the reaction Rh(acac)(CO)2* + O* → Rh(acac)(CO)* + CO2* on Rh(211) precovered with 7.9 O per nm² (1.78 nm² cell, acac: acetylacetonate) was studied in rev-vdW-DF2 (remark: the barrier may be too high, as the path starts above the reactants' lowest state; the layer rearranges into a higher form than its reference, and a lower one may exist; the barrier may be too low, as DFT didn't follow the whole path; DFT didn't follow the whole path), where its TS Rh···C distance (bond cleavage) equals 1.95 Å, its TS C···O distance (bond formation) equals 1.79 Å, its ν‡ (magnitude of the imaginary frequency, fixed slab) equals 430 cm⁻¹, its total net Bader charge of the adsorbed species in the TS geometry equals -0.52 e and its ZPE difference between transition state and initial state equals -0.08 eV.